BeCs₂F₄ (space group Pnma) by DFT-r2SCAN => magnetic moment 0.00 Bohr magnetons per atom
RhSiV₆ (space group Pm3̄) by DFT-r2SCAN => magnetic moment 0.00 Bohr magnetons per atom
Nb2IrB2 (space group Pnnm) by DFT-PBE => magnetic moment 0.00 Bohr magnetons per atom
FRb (space group P6₃/mmc) by DFT-PBE => magnetic moment 0.00 Bohr magnetons per atom
MgIn2S4 (space group Fd-3m) by r2SCAN+rVV10 => magnetic moment 0.00 Bohr magnetons per atom
scheelite-type BiF₄Li by r2SCAN+U => magnetic moment 0.00 Bohr magnetons per atom
Li5Mn4O10 (space group P1) by DFT-r2SCAN => magnetic moment 0.00 Bohr magnetons per atom
BC₃Y (space group Pmc2₁) by DFT-PBE => magnetic moment 0.00 Bohr magnetons per atom